First-principles data

The band of the rock of CH3 bonded to Si (the 3rd highest in wavenumber of 3 such; one mode per cell) at the reacting site before the step O-SiMe3* + ZnEt2 → O-ZnEt* + SiMe3Et (earlier: SiMe3(NMe2) binds at O-H and loses NMe2 as HNMe2) on α-cristobalite SiO₂(101) with a single-silanol density of 4.9 nm⁻² (computational cell 1.6 nm² in area) was studied in GGA-PBEsol (remark: not checked against measurements; less sure, as it couples to atoms that were held; rough, from few k-points), where its infrared intensity (per cell, summed over both in-plane directions) equals 1.4 km/mol.
Within rev-vdW-DF2, the band of the Hf-N stretch of N bonded to two C and Hf (mixed with the rock of CH3 bonded to C; skeletal bend at N bonded to two C and Hf; one mode per cell) at the reacting site after the step Si-H* + Hf(NEt2)4 → Si-Hf(NEt2)3* + HNEt2 on Si(100)-(2×1):H with one H bonded to each Si of every dimer (computational cell 1.2 nm² in area) (remark: not checked against measurements; the product may have lower forms) is found to have an infrared intensity (per cell, field normal to the surface) of 2.6 km/mol.